Calculated properties

| Compound | Space group | Case | Method | Result | experiment |
|---|---|---|---|---|---|
| CdSnS | P3m1 | - | DFT-PBEsol | mean density of states in a window of roughly ±0.2 eV centred on EF 0.329 states/eV per atom; average band velocity magnitude at EF 7.784 10⁵ m/s | - |
| HfTiO4 | P4/nmm | - | WC | calculated band gap 1.27 eV | HfTiO4 (orthorhombic, Pbcn): optical gap = 3.42 eV (film, as deposited, indirect allowed transition, XPS Hf:Ti 0.48:0.52, optical absorption) |
| Hf6NiAs2 | No. 189 | using the Ti6NiAs2 cell parameters | DFT (LDA) | mean density of states in a window of roughly ±0.2 eV centred on EF 0.639 states/eV per atom | - |
| ZrSn2S2Se4 | No. 8 | pressurized to 1 GPa | PET-OMat-S+D3(BJ) (machine-learned potential) | atomic volume 23.7 A^3/atom | - |